{"compound": "In2 Sr3 Zn1", "space_group": "Cmmm, #65", "method": "r2SCAN meta-GGA", "modulus of rigidity (G) [GPa]": 12.0, "Young's modulus of elasticity [GPa]": 31.8, "lateral contraction ratio ν": 0.32, "calculated density [g/cm³]": 4.80, "inverse volume compressibility [GPa]": 29.4, "elastic anisotropy index Aᵁ": 19}
{"compound": "VFeIr6", "space_group": "P4/mmm", "method": "r2SCAN meta-GGA", "modulus of rigidity (G) [GPa]": 194, "Young's modulus of elasticity [GPa]": 485, "lateral contraction ratio ν": 0.25, "calculated density [g/cm³]": 18.9, "inverse volume compressibility [GPa]": 325, "elastic anisotropy index Aᵁ": 0.40}
{"compound": "LaZnFeTiO6", "space_group": "Pc", "method": "r²SCAN+U", "modulus of rigidity (G) [GPa]": 56.0, "Young's modulus of elasticity [GPa]": 148, "lateral contraction ratio ν": 0.32, "calculated density [g/cm³]": 5.54, "inverse volume compressibility [GPa]": 120, "elastic anisotropy index Aᵁ": 1.6}
{"compound": "S6 Sc3 Y2", "space_group": "C2/m, #12", "method": "r2SCAN meta-GGA", "modulus of rigidity (G) [GPa]": 54.4, "Young's modulus of elasticity [GPa]": 134, "lateral contraction ratio ν": 0.23, "calculated density [g/cm³]": 3.69, "inverse volume compressibility [GPa]": 83.1, "elastic anisotropy index Aᵁ": 0.74}
{"compound": "As1 Fe1 O4", "space_group": "P3121, #152", "method": "r²SCAN+U", "modulus of rigidity (G) [GPa]": 14.9, "Young's modulus of elasticity [GPa]": 37.4, "lateral contraction ratio ν": 0.25, "calculated density [g/cm³]": 3.66, "inverse volume compressibility [GPa]": 24.3, "elastic anisotropy index Aᵁ": 0.68, "experimental value": "As1 Fe1 O4 (monoclinic, P21/c): density = 4.32 g/cm³ (single crystal, specific gravity)"}
{"compound": "B4 Ru1", "space_group": "Pmmn, #59", "method": "r2SCAN meta-GGA", "modulus of rigidity (G) [GPa]": 207, "Young's modulus of elasticity [GPa]": 498, "lateral contraction ratio ν": 0.20, "calculated density [g/cm³]": 5.94, "inverse volume compressibility [GPa]": 278, "elastic anisotropy index Aᵁ": 0.70}
{"compound": "Mg1 Ni6 P4", "space_group": "P-6m2, #187", "method": "r2SCAN meta-GGA", "modulus of rigidity (G) [GPa]": 58.5, "Young's modulus of elasticity [GPa]": 158, "lateral contraction ratio ν": 0.35, "calculated density [g/cm³]": 6.41, "inverse volume compressibility [GPa]": 181, "elastic anisotropy index Aᵁ": 0.09}
{"compound": "In3 Se2", "space_group": "R-3m, #166", "method": "r²SCAN+rVV10", "modulus of rigidity (G) [GPa]": 21.0, "Young's modulus of elasticity [GPa]": 53.8, "lateral contraction ratio ν": 0.28, "calculated density [g/cm³]": 6.33, "inverse volume compressibility [GPa]": 41.3, "elastic anisotropy index Aᵁ": 1.4}